Simulation summary

Formula, Symmetry, Theory, Net magnetic moment [μB per atom]
HfZr5N6, C2/m, r2SCAN, 0.00
orthorhombic Ce3La2CaSr2O12, #38, r2SCAN, 0.00
rhombohedral Bi2Pd2TiSr, #160, r2SCAN, 0.00
K2BeSi4, F-43m, r2SCAN, 0.00